{"compound": "non-crystalline InGaZnO4 formed by cooling at 270 kelvin per picosecond", "system": "Ga atom (bonded to 4 O and 1 H; to 4 O without the defect; 2.15 Å from the defect) at interstitial H (charge -1; as H on metal; nearest metals Ga at 1.6 Å, Ga at 2.2 Å, In at 2.2 Å, Ga at 2.8 Å and Zn at 3.0 Å)", "method": "LAK on r2SCAN geometries", "remark": "such values missed their lab check; a learned potential made the glass; usually not the lowest form at this charge", "quadrupole coupling C_Q of ⁷¹Ga [MHz]": -8.3}
{"compound": "interstitial H in amorphous In-Ga-Zn oxide (In:Ga:Zn = 2:1:2)", "system": "mean over O sites bonded to 1 In + 1 Ga + 2 Zn", "method": "r²SCAN", "remark": "a learned potential made the glass; not checked against measurements", "energy relative to the average O site (charge +1) [eV]": 0.09}
{"compound": "low quartz (silica)", "system": "H at an interstitial site neighboring a C substitutional on Si, charge 0, spin 1/2, about C1 symmetry, nucleus: H with 1 O at 0.96 Å, part of the defect, 2.52 Å from the atom with the most spin", "method": "DD-PBE0 on HSE06 geometries", "remark": "this charge is never the stable one", "isotropic ¹H hyperfine coupling a [MHz]": -0.24, "axial ¹H hyperfine coupling b (A∥ = a + 2b) [MHz]": 2.76, "net spin on the atom (in its Voronoi cell) [electrons]": 0.004}
{"compound": "reaction GaCl3(thf)(g) + e⁻ → GaCl2(thf)⁻(g, loosely bound fragments) + Cl(g)", "system": "thf: tetrahydrofuran", "method": "PBE0-D3(BJ)//ωB97X-D3(BJ)", "remark": "not checked against measurements", "thermochemical threshold energy at 0 K [eV]": 1.90}
{"compound": "elementary step WOF3* + * → WF3* + O* on W(110)", "method": "r2SCAN+rVV10//rev-vdW-DF2", "remark": "this method puts whole depositions too far uphill", "reaction energy (each species adsorbed separately) [eV]": -0.56}
{"compound": "H_i near the a-Al2O3/a-SiO2 interface", "system": "2.1 Å from interface 1 in a-Al2O3, bonded to 1 O for q = +1 and to 2 Al for q = -1, EF at the VBM of a-Al2O3, relative to H2 molecules", "method": "HSE", "remark": "one site in one model; its depth differs with its charge; not checked against measurements", "formation energy (charge +1) [eV]": -2.38, "formation energy (charge -1) [eV]": 4.48}
{"compound": "amorphous HfO2 film surface with an areal OH density of 6.7/nm²", "system": "reaction triazole → C2H2N3* + H* (by N-H scission; triazole = 1,2,4-triazole), cell footprint 1.19 nm², gas pressure set to 10 Pa", "method": "transition-state theory on optB88-vdW//r2SCAN+rVV10", "remark": "r2SCAN+rVV10 missed its lab check on sticking probabilities; one patch of a glass that a learned potential made; with estimated vibrations", "log10 of the rate constant of the reaction from the adsorbed state in s⁻¹ (250 °C)": 9.6}
{"compound": "thermal AB-cycle ALD of Al3Ta (A = TaBr5, B = Al(CH3)3) on Al-terminated Al3Ta(110)", "system": "doses: 10 Pa for 2 s then 100 Pa for 10 s, with 5 s purges", "method": "a mean-field microkinetic model on optB88-vdW//rev-vdW-DF2 (worse than guessing on published processes)", "remark": "this model missed its lab check; saturation is unsure, as dense layers rebuild the surface; no growth of Al3Ta, with solid TaC favoured; that may be false, as this functional puts deposition too far uphill; not yet steady; the outcome rests on a by-product's vapour pressure, which is very unsure; a gap in growth may be false, as a full layer can jam in the model", "net Al growth per cycle (200 °C) [atoms/nm²]": 0.00, "net Ta growth per cycle (200 °C) [atoms/nm²]": 0.00}
{"compound": "bare Si(100), with buckled dimers (p(2×2)) versus methylated amorphous SiO2 (a model of SiOCH), with 2.8 Si-CH3 and 1.4 OH per nm²", "system": "initial uptake of PH3 with no inhibitor, precursor at 10 Pa", "method": "transition-state theory on optB88-vdW//r2SCAN+rVV10 (no better than guessing on published processes)", "remark": "r2SCAN+rVV10 missed its lab check on sticking probabilities; first steps on ideal surfaces, not a film's selectivity; one patch of a glass that a learned potential made; the limits are for a further step that takes 1 s or no time; the slab may have a lower form; this approach missed its lab check on selectivity; uptake on bare Si may be too low", "lower limit of log10 of the uptake rate on bare Si over that on SiOCH (400 °C)": 19.4, "lower limit of log10 of the uptake rate on bare Si over that on SiOCH (500 °C)": 15.2, "lower limit of log10 of the uptake rate on bare Si over that on SiOCH (600 °C)": 12.0, "upper limit of log10 of the uptake rate on bare Si over that on SiOCH (400 °C)": 21.3, "upper limit of log10 of the uptake rate on bare Si over that on SiOCH (500 °C)": 18.9, "upper limit of log10 of the uptake rate on bare Si over that on SiOCH (600 °C)": 17.0}
{"compound": "interstitial O2 molecule in In2O3 (amorphous)", "system": "cavity-adjacent position occupied in the 0 charge state by spin-triplet O2, both O atoms uncoordinated by metal", "method": "HISS", "remark": "a learned potential made the glass; not checked against measurements, and a related check on crystals missed; one site in one model; includes a lasting rearrangement of the glass", "effective correlation energy U [eV]": -0.33}
{"compound": "SiHCl3 adsorbed on Ni(111)", "method": "detailed balance with unit sticking on r2SCAN+rVV10//rev-vdW-DF2", "remark": "the same calculation in rev-vdW-DF2 missed its lab check on binding energies; some starts fell apart, so it may be short-lived", "log10 of the desorption rate constant in s⁻¹ (200 °C)": 10.6, "log10 of the desorption rate constant in s⁻¹ (300 °C)": 11.5, "log10 of the desorption rate constant in s⁻¹ (400 °C)": 12.0}
{"compound": "TlCu6S4", "space_group": "I4/mmm, No. 139", "system": "at the r2SCAN equilibrium geometry", "method": "HSE06 + Boltzmann transport with a constant mean free path", "remark": "not checked against measurements", "transverse orbital magnetoresistance Δρ/ρ (averaged over three axes, with field times mean free path at 100 T nm) [%]": 2.8, "transverse orbital magnetoresistance Δρ/ρ (averaged over three axes, with field times mean free path at 1000 T nm) [%]": 90, "longitudinal orbital magnetoresistance Δρ/ρ (averaged over three axes, with field times mean free path at 100 T nm) [%]": 0.77, "longitudinal orbital magnetoresistance Δρ/ρ (averaged over three axes, with field times mean free path at 1000 T nm) [%]": 24}
{"compound": "LuAgPb", "space_group": "P-62m, No. 189", "system": "at the r2SCAN equilibrium geometry", "method": "GGA-PBEsol", "ballistic conductance per area (across the (0001) plane) [×10¹⁵ S/m²]": 0.133, "ballistic conductance per area (across the (10-10) plane) [×10¹⁵ S/m²]": 0.0730, "ballistic conductance per area (across the (11-20) plane) [×10¹⁵ S/m²]": 0.0726, "ballistic conductance per area (across the (10-11) plane) [×10¹⁵ S/m²]": 0.122}
{"compound": "bare Cu(111) slab", "system": "tetrakis(tert-butoxo)hafnium adsorbed, 1.48 nm² supercell", "method": "r2SCAN+rVV10", "molecular adsorption energy (negative if bound) [eV]": -1.62}
{"compound": "O atom elimination from MoO2H2 upon gas-phase electron capture to leave the Mo(O)H2⁻ anion", "method": "ωB97M-V//ωB97X-D3(BJ)", "remark": "not checked against measurements; unsure, as CCSD(T) disagrees; a ground state's spin is unsure", "thermochemical threshold energy at 0 K [eV]": 4.87}
{"compound": "Si(001)-2×1, clean, simulated with four surface dimers per cell", "system": "reaction GeH4(g) → GeH3* + H* (dissociative adsorption) at the two atoms of one dimer (bare Si and bare Si), 1.18 nm² surface cell", "method": "HSE06-D3(BJ)//r2SCAN+rVV10", "remark": "not checked against measurements", "adsorption energy before reaction (negative if bound) [eV]": -0.60, "reaction energy (from the separated reactants to the product) [eV]": -2.42}
{"compound": "Co at the coincidence interface of Rh(111) with Ta-terminated WC-type TaN(0001)", "system": "most stable site, one solute atom per 1.00 nm², matched at 16:13 surface cells, rotated by 13.9°, TaN strained by 1.5% and 1.5%", "method": "r²SCAN", "remark": "an idealized interface, with no sites tried inside the TaN", "shortest Co-Rh distance from the solute [Å]": 2.58, "Bader charge of the Co solute [e]": 0.46, "Hirshfeld magnetic moment of the Co solute [μB]": 2.12, "Voronoi volume of the Co solute [Å³]": 13.4}
{"compound": "interstitial O in amorphous In-Ga-Zn oxide (In:Ga:Zn = 1:3:6)", "system": "at a site where it rests at charge 0 as a peroxide ion, with O bonded to Ga at 1.94 Å, Ga at 1.97 Å, Zn at 2.35 Å, and O bonded to Zn at 2.06 Å, Zn at 2.32 Å, Zn at 2.49 Å, Fermi level at the conduction band minimum, against ½O2", "method": "r²SCAN", "remark": "a learned potential made the glass; not checked against measurements, and a related check on crystals missed; a single hole may be bound too weakly; one site in one model; a lower form of another sort isn't counted; the holes would rather be in the valence band", "formation energy (charge -1) [eV]": -0.04}
{"compound": "amorphous oxide of In and Ga in the atomic ratio 1:1", "system": "O atom (bonded to 3 Ga at 1.81 to 1.94 Å), defect-free, melt-quenched sample 2", "method": "LAK on r2SCAN geometries", "remark": "such values missed their lab check; a learned potential made the glass", "quadrupole coupling C_Q of ¹⁷O [MHz]": 5.45}
{"compound": "solution-phase reaction Cl2 + SiH2(SiH3)2 → SiH3Cl + SiH2Cl(SiH3) (solvent: water)", "system": "in pure water, 1 M undissociated molecules, continuum solvation only", "method": "ωB97M-V/SMD//B3LYP-D4", "remark": "checked against only a few measurements", "Gibbs energy of reaction at 25 °C [kJ/mol]": -355.1, "electronic energy of reaction [kJ/mol]": -356.7}
{"compound": "germanium", "system": "substitutional P atom, charge state +1", "method": "r2SCAN + T-matrix", "remark": "not checked against measurements", "resonant phonon-scattering frequency [THz]": 3.7}
{"compound": "Hf2Si2O5N2 in non-crystalline form", "system": "reaction Hf-N + H2O → Hf-OH + H-N of one molecule with one Hf-N bond, for cleavage of one representative 2.12 Å bond between the attacked Hf, bound to 3 O and 2 N, and the leaving N, bridging 1 Si and 2 Hf at 99° and 135° to the bond", "method": "transition-state theory on r2SCAN+rVV10", "remark": "not checked against measurements; a learned potential made the glass; may be several orders of magnitude too high; the search is unsure in glasses with a metal; the attacked bond doesn't fully break; no tunnelling or back reaction", "log10 of the rate constant in s⁻¹ (once the molecule is beside the bond, 25 °C)": 7.8, "log10 of the rate per bond in s⁻¹ (in equilibrium with the gas at 1 bar, 25 °C)": -5.7}
{"compound": "wz-AlN:In,Y with 12.5% In and 12.5% Y as percentages of all cation sites", "system": "no applied stress, one SQS realization with cell contents Al36In6Y6N48", "method": "DFT-LDA", "static permittivity perpendicular to c (at fixed strain)": 9.62, "static permittivity along c (at fixed strain)": 11.78}
{"compound": "arsenic triselenide", "space_group": "C2/m, No. 12", "system": "N at an interstitial site", "method": "DD-RSH-CAM", "remark": "this charge state isn't settled", "distance from the N atom to its nearest neighbour, As (charge +3) [Å]": 1.82, "distance from the N atom to its nearest neighbour, Se (charge 0) [Å]": 1.79, "distance from the N atom to its nearest neighbour, Se (charge -1) [Å]": 1.81}